Simulation summary

Task: estimate the B3LYP-D4/C-PCM result for the transition state in the aqueous cleavage of the Ge-H bond of Ge(GeH3)3-H (a cluster model of germanium) by HF2⁻ with NH4⁺ (3 further explicit waters, etchant at 1 mol/L, its parts already together, direct path with no adduct; at this point: Ge-F forms, Ge-H breaks and H transfer).
Answer: d(Ge–H) for the bond to the leaving group 1.941 Å, imaginary frequency magnitude 521 1/cm, internuclear distance of the nascent Ge–F bond 2.066 Å and angle between the forming bond and the leaving-group bond 176 °

Task: estimate the B3LYP-D4/C-PCM result for the intermediate in the aqueous cleavage of the Ge-H bond of GeH(SiH3)2-H (a cluster model of SiGe) by OH⁻ with N(CH3)4⁺ (3 further explicit waters, etchant at 1 mol/L, its parts already together, direct path with no adduct; at this point: with the bond broken and a new group on the center).
Answer: d(Ge–H) for the bond to the leaving group 3.477 Å, new Ge–O bond length 1.830 Å and entering group–reaction centre–leaving group bond angle 40 °

Task: estimate the ωB97X-D3(BJ) result for the gas-phase oxidative addition Ir(EtCp) + GeH4 → IrH(EtCp)(GeH3).
Answer: Ge–H distance in the product (broken bond) 2.70 Å, Mayer bond order of the broken Ge-H bond in the product 0.04, r(Ir–Ge) for the bond formed in the product 2.42 Å, Mayer bond order of the product's new iridium–germanium bond 0.95, r(Ir–H) for the bond formed in the product 1.61 Å and Mayer bond order of the product's new iridium–hydrogen bond 0.91